crystal	space group	system	functional	remark	log10 ceq (per lattice site) at 400 °C, stoichiometric composition	log10 of the equilibrium defect concentration per lattice site at 400 °C with 0.2 at.% excess Si	log10 of the equilibrium defect concentration per lattice site at 400 °C with 0.2 at.% excess Ti
titanium disilicide (TiSi2)	Cmcm	V_Ti	RPBE + dilute-defect thermodynamics with r2SCAN vibrations	the same calculation in r2SCAN missed its lab check on diffusion in compounds	-6.1	-2.5	-13.3